rock-salt lead polonide / r2SCAN+rVV10 / compression modulus 42 GPa
SrSiP2 [I-42d] / r2SCAN+rVV10 / compression modulus 62 GPa